bare Pt(111) slab, reaction MoOF4 → MoOF3* + F*, 1.07 nm² cell | r²SCAN+rVV10 (remark: its electronic state is in doubt) | dTS(Mo–F) of the bond cleaved in the reaction 2.84 Å | lower bound on ν_imag of the transition state 89 1/cm
indium gallium zinc oxide [No. 160], indium-site cobalt, ordered model, neutral, 1e20 defects/cm³, averaged over directions | r²SCAN + T-matrix and Boltzmann transport (remark: this method missed its lab check; the real, disordered material conducts heat much less well) | phonon thermal conductivity at 300 K with the defect's mass mismatch but unchanged force constants 23.8 W/m·K | κL (300 K, defect IFC perturbation only) 23.5 W/m·K
Y₃Pd₂Si₃ [No. 63], r2SCAN structure, axes a < b < c | r²SCAN + Boltzmann transport with a constant relaxation time (remark: this method missed its lab check on Hall coefficients for a constant mean free path; so anisotropic that a polycrystal's value can lie far from the mean) | ordinary Hall coefficient for B ∥ a and ωcτ ≪ 1 at 295 K (RH < 0 for electrons) -8.39 ×10⁻¹⁰ m³/C | low-field ordinary Hall constant at 295 K for a field applied along the b direction (positive if hole-like) 7.36 ×10⁻¹⁰ m³/C | ordinary part of the weak-field Hall coefficient at 295 K for H//c (RH < 0 if electron-like) 10.2 ×10⁻¹⁰ m³/C | direction-averaged initial slope dρ_H/dB of the ordinary Hall resistivity at 295 K (negative if electron-like) 3.04 ×10⁻¹⁰ m³/C
molybdenum phosphide [No. 187], freestanding nanowire (growth direction [21̄1̄0], diameter 0.48 nm), 4 atoms per repeat, as Mo2P2 | PBEsol on rescaled r²SCAN geometries | Fermi-level DOS per atom 1.34 states/(eV atom)
amorphous In-Ga-Zn-O (In:Ga:Zn = 2:1:3), O atom (bonded to 3 In and 1 Zn; 3.70 Å from the defect) at interstitial H (charge -1; as a hydroxyl; nearest metals Zn at 2.3 Å, Zn at 2.4 Å, Zn at 2.5 Å, In at 2.5 Å and Zn at 2.7 Å) | HSE06 on r²SCAN geometries (remark: such values missed their lab check; a learned potential made the glass; it may ionize in a larger cell; metals trap two of the electrons, and in HSE06 such forms are almost never as stable as charge +1; includes a lasting rearrangement of the glass) | nuclear quadrupole coupling constant C_Q of ¹⁷O 1.50 MHz
sapphire (alumina), aluminum-site palladium | HSE06 | free-to-bound emission linewidth at 300 K (electron capture in charge state 0) 0.88 eV
isolated Ca⁰–Cs⁰ atom pair, lowest electronic state found, positive if the Cs end is positive | scalar-relativistic r²SCAN | dipole moment with the atoms 0.25 Å apart 0.85 D | dipole moment with the atoms 0.3 Å apart 0.66 D | dipole moment with the atoms 0.35 Å apart -0.64 D | dipole moment with the atoms 0.4 Å apart -1.90 D | dipole moment with the atoms 0.45 Å apart -1.72 D | dipole moment with the atoms 0.5 Å apart -1.35 D
the Σ3 (55-1)/(117)[1-10] asymmetric tilt grain boundary in fcc Ag | r²SCAN + Landauer transport (remark: this method missed its lab check; a lower structure may exist) | RA 0.105 fΩ m² | mean electron reflection probability for incidence from the (551̄) grain 10.4 % | mean electron reflection probability for incidence from the (117) grain 6.61 % | Landauer conductance per unit area 0.8088 ×10¹⁵ S/m²
amorphous In-Ga-Zn-O (In:Ga:Zn = 5:1:3), In atom (bonded to 5 O; 3.16 Å from the defect) at interstitial H (charge -1; as a hydroxyl; nearest metals Zn at 2.6 Å, In at 2.6 Å, Zn at 3.0 Å, In at 3.0 Å and In at 3.2 Å) | r2SCAN (remark: such values missed their lab check, which had only other elements; a learned potential made the glass; it may ionize in a larger cell; metals trap two of the electrons, and in HSE06 such forms are almost never as stable as charge +1; includes a lasting rearrangement of the glass) | ¹¹⁵In nuclear quadrupole coupling constant (C_Q) -175 MHz | quadrupolar asymmetry 0.22
vanadium trialuminide [No. 139], paired Al and V vacancies, D022 structure | RPBE + transition-state theory with r²SCAN vibrations (remark: the same calculation in r2SCAN missed its lab check on diffusion in compounds; a lower path may exist; uses lower magnetic states in which it wasn't relaxed) | base-10 logarithm of the c-axis defect diffusivity in cm²/s at 300 °C -23.0
bare W(110) slab, reaction Ta(NMe2)5 → Ta(NMe2)4* + NMe2* (Ta(NMe2)5 = pentakis(dimethylamido)tantalum) at a full inhibitor layer of bis(dimethylamino)dimethylsilane (bound by SiMe2(NMe2)2 → SiC4H12N* + C2H6N*; 1.3 per nm²), 1.48 nm² cell | optB88-vdW//r²SCAN+rVV10 (remark: not checked against measurements; a product has no bond to the surface, and might desorb; the inhibitors move aside, over an unknown barrier) | adsorbed-product state energy with respect to the isolated reactants 0.50 eV
clean GaAs(001)-β2(2×4), reaction H2S(g) → SH* + H* (dissociative adsorption; SH goes to the Ga atom and H to the As atom) at a threefold atom at the trench's edge and the dimer atom that it bears (bare Ga and bare As), 2.55 nm² cell | transition-state theory on r²SCAN+rVV10 (remark: this method missed its lab check on barriers) | log10 of the reaction rate per free site in s⁻¹ from the gas at 1 Torr and 400 °C 2.7 | log10 of the reaction rate per free site in s⁻¹ from the gas at 1 Torr and 550 °C 2.7 | log10 of the reaction rate per free site in s⁻¹ from the gas at 1 Torr and 700 °C 2.7 | log10 of the surface reaction rate constant in s⁻¹, starting from the adsorbed state, at 400 °C 7.9 | log10 of the surface reaction rate constant in s⁻¹, starting from the adsorbed state, at 550 °C 8.8 | log10 of the surface reaction rate constant in s⁻¹, starting from the adsorbed state, at 700 °C 9.4